DFT results

At the HSE level, Hg1 S1 Te3 Zn3 (P3m1) shows a calculated lowest direct bandgap of 0.525 eV.